PBEsol run on SnGe2 (Cmcm, no. 63), (001) slab, H-terminated 10.3 Å slab finished: vacuum work function = 3.97 eV
PBEsol run on Y6C3Se2 (C2/m, no. 12) finished: near-Fermi-level density of states (DOS, window half-width ≈ 0.4 eV) = 0.402 states/eV per atom
PBEsol run on Tl4InI5, (010) film, ca. 10 Å thick, outermost indium exchanged for gold finished: ionization potential = 5.10 eV
HSEsol run on FeNi5 (P4/mmm), (101) surface, 11.9 Å film finished: computed band gap E_g = 0.00 eV
PBEsol run on BaPd3Ga2 (P6/mmm, no. 191) finished: near-Fermi-level density of states (DOS, window half-width ≈ 0.4 eV) = 0.322 states/eV per atom
HSE06+D3 run on Sb2SSe2 (R3m, no. 160), sheet, thickness of 2 layers (remark: doubtful) finished: ionization potential = 6.09 eV
r2SCAN run on MgRuGa (Amm2, no. 38), (100) slab, 6.3 Å thick finished: near-Fermi-level density of states (DOS, window half-width ≈ 0.2 eV) = 0.725 states/eV per atom
r2SCAN run on Zr3Ti2NbSn2Pb (Amm2, no. 38) finished: near-Fermi-level density of states (DOS, window half-width ≈ 0.4 eV) = 0.639 states/eV per atom, mixing enthalpy with respect to P-62m Zr3Ti3Sn2Pb and P-62m Zr3Nb3Sn2Pb = -20.98 meV per atom
PBEsol run on YRu4P2 (P4_2/mnm, no. 136), (001) slab, 9.4 Å thick finished: near-Fermi-level density of states (DOS, window half-width ≈ 0.2 eV) = 1.055 states/eV per atom
MACE-MPA-0 (machine-learned potential) run on FePt2Ga (I4/mmm, no. 139) finished: compression modulus = 181 GPa
mBEEF run on VMo2CrN4 (P-6m2, no. 187), (11-20) slab, 4.1 Å thick (remark: doubtful: it includes the strain energy of another functional's geometry) finished: γ_surf = 2.45 J/m^2
HISS run on Pb4CdS5 (Immm, no. 71), (100) slab, 6.1 Å thick finished: computed band gap E_g = 0.00 eV
r2SCAN run on Rh3Co4 (R-3m, no. 166), (11-20) slab, 3.9 Å thick finished: γ_surf = 2.37 J/m^2
OFR2 run on RaHN (I4mm, no. 107), neutral interstitial hydrogen, pure-element reservoirs, 24-atom supercell (remark: doubtful: it includes the strain energy of another functional's geometry) finished: energy of formation = 1.35 eV
r2SCAN+rVV10 run on Pt4SSe5Te2 (P1, no. 1), neutral vacant platinum site (site 1 of 4), pure-element reservoirs, 24-atom supercell finished: energy of formation = 2.78 eV
HSE06 run on alpha-SrCN2, barium substitutional on strontium, 1-in-8 replacement finished: cell length a = 12.56 angstrom, b-axis lattice constant = 4.017 angstrom, lattice constant c = 5.434 angstrom, average nearest-neighbor distance at the 6-coordinate dopant site = 2.787 angstrom, volume change per atom = 2.155 %
PBEsol run on TaPt (Cmcm, no. 63) finished: cell volume per atom = 16.3 A^3/atom
r2SCAN run on VFe2Pt9 (P4/mmm) finished: near-Fermi-level density of states (DOS, window half-width ≈ 0.4 eV) = 0.785 states/eV per atom, electron spin polarization in an energy window around E_F = -5.79 %, maximum local spin moment = 3.635 μB
PBEsol run on Zr2CoGa (P2_1/m, no. 11) finished: near-Fermi-level density of states (DOS, window half-width ≈ 0.2 eV) = 0.817 states/eV per atom, Hill-averaged shear modulus G_H = 44.84 GPa, VRH Young's modulus = 120.8 GPa, Poisson's ratio ν_H in the Hill approximation = 0.347, polycrystalline longitudinal sound velocity = 5.092 km s⁻¹, transverse acoustic velocity v_T in polycrystalline form = 2.463 km s⁻¹
N12 run on Mo3Co3Al2 (R32, no. 155), copper substitutional on aluminum, 1-in-8 replacement finished: near-Fermi-level density of states (DOS, window half-width ≈ 0.4 eV) = 0.937 states/eV per atom
HSE06 run on HfNi6Ge6 (P6/mmm), (10-11) surface, 3.8 Å film finished: near-Fermi-level density of states (DOS, window half-width ≈ 0.2 eV) = 0.625 states/eV per atom
r2SCAN+rVV10 run on AgAlGeO4 (I-4, no. 82), zinc substitutional on aluminum, 1-in-5 replacement finished: total magnetic moment per cell = 1 μB, maximum local spin moment = 0.116 μB
HSE06 run on Ca2FeSbO6 (P2_1/c, no. 14), neutral vacant iron site, 40-atom host supercell (remark: not the ground state) finished: computed maximum gap around the Fermi energy = 1.173 eV, computed electronic gap between occupied and empty levels = 1.173 eV, total magnetic moment per cell = 12 μB, maximum local spin moment = 4.182 μB
r2SCAN run on Hf3S3Se2Te (P3m1, no. 156), bismuth substitutional on tellurium, 1-in-4 replacement (remark: doubtful: it includes the strain energy of another functional's geometry) finished: substitution energy E_sub = 1.55 eV